Simulation summary

- Ta6Mo3Fe (P2_1/m, no. 11): r2SCAN meta-GGA modulus of the Fe atomic spin moment with SO coupling 1.80 μ_B
- LiPaAsO (P4/nmm): r2SCAN meta-GGA modulus of the Pa atomic spin moment with SO coupling 0.60 μ_B, total spin moment (SOC included) 0.85 μB per formula unit
- K3Np(PO4)2 (P21/m): r2SCAN meta-GGA modulus of the Np atomic spin moment with SO coupling 3.35 μ_B, total spin moment (SOC included) 3.89 μB per formula unit
- VAt3 (P6_3/mcm, no. 193): r2SCAN+rVV10 modulus of the V atomic spin moment with SO coupling 2.28 μ_B, total spin moment (SOC included) 2.29 μB per formula unit
- BiCu6O8 (Fm-3m, no. 225): r2SCAN meta-GGA modulus of the Cu atomic spin moment with SO coupling 0.54 μ_B, modulus of the O atomic spin moment with SO coupling 0.15 μ_B
- Ca3PuHf2N6 (C2/m, no. 12): r2SCAN meta-GGA modulus of the Pu atomic spin moment with SO coupling 3.43 μ_B, total spin moment (SOC included) 3.85 μB per formula unit
- TlNpCl6 (P-31c): r2SCAN+rVV10 modulus of the Np atomic spin moment with SO coupling 1.95 μ_B, total spin moment (SOC included) 1.84 μB per formula unit
- KTl2WCl8 (P2/m, no. 10): r2SCAN+U+rVV10 modulus of the W atomic spin moment with SO coupling 0.69 μ_B
- Ba4Fe2PtO10 (Cmce, no. 64): r2SCAN+U modulus of the Fe atomic spin moment with SO coupling 3.37 μ_B, total spin moment (SOC included) 8.01 μB per formula unit
- K2Ag2PuS4 (C2/m): r2SCAN meta-GGA modulus of the Pu atomic spin moment with SO coupling 3.94 μ_B
- Ni(UO2)2(PO4)2·12H2O (P-1, no. 2): r2SCAN+U+rVV10 modulus of the Ni atomic spin moment with SO coupling 1.74 μ_B, total spin moment (SOC included) 2.00 μB per formula unit
- Rb2GaNpCl6 (P-1, no. 2): r2SCAN+rVV10 modulus of the Np atomic spin moment with SO coupling 3.54 μ_B, total spin moment (SOC included) 3.88 μB per formula unit
- Sr2TiPd3Sb4 (P-4m2): r2SCAN meta-GGA modulus of the Ti atomic spin moment with SO coupling 0.60 μ_B
- CrPd9Bi2 (P4/mmm, no. 123): r2SCAN meta-GGA modulus of the Cr atomic spin moment with SO coupling 3.50 μ_B
- Ta2MoSeS5 (Cm): r2SCAN+rVV10 modulus of the Mo atomic spin moment with SO coupling 0.13 μ_B
- Li2TlReCl8 (P-1, no. 2): r2SCAN+rVV10 modulus of the Tl atomic spin moment with SO coupling 0.17 μ_B, modulus of the Re atomic spin moment with SO coupling 1.53 μ_B, total spin moment (SOC included) 1.94 μB per formula unit
- Mn2Pd3Sb (P-3m1, no. 164): r2SCAN meta-GGA modulus of the Mn atomic spin moment with SO coupling 4.20 μ_B, total spin moment (SOC included) 4.35 μB per formula unit
- Tl2OsBr2Cl4 (C2/m, no. 12): r2SCAN+rVV10 modulus of the Os atomic spin moment with SO coupling 1.04 μ_B
- Cu2AuF6 (C2/c): r2SCAN+U modulus of the Cu atomic spin moment with SO coupling 0.74 μ_B, modulus of the Au atomic spin moment with SO coupling 0.53 μ_B
- AmMoO4 (C2/c, no. 15): r2SCAN+U modulus of the Am atomic spin moment with SO coupling 5.27 μ_B, modulus of the Mo atomic spin moment with SO coupling 0.57 μ_B, total spin moment (SOC included) 6.84 μB per formula unit
- AuTc(PO4)2 (P-1, no. 2): r2SCAN meta-GGA modulus of the Au atomic spin moment with SO coupling 0.40 μ_B, modulus of the Tc atomic spin moment with SO coupling 1.61 μ_B, total spin moment (SOC included) 2.04 μB per formula unit
- KTl2VCl6 (R-3, no. 148): r2SCAN+U+rVV10 modulus of the V atomic spin moment with SO coupling 1.75 μ_B, total spin moment (SOC included) 2.00 μB per formula unit
- HfTiMo (Amm2, no. 38): r2SCAN meta-GGA modulus of the Ti atomic spin moment with SO coupling 0.35 μ_B
- K3TlCu2F9 (C2, no. 5): r2SCAN+U modulus of the Tl atomic spin moment with SO coupling 0.16 μ_B, modulus of the Cu atomic spin moment with SO coupling 0.73 μ_B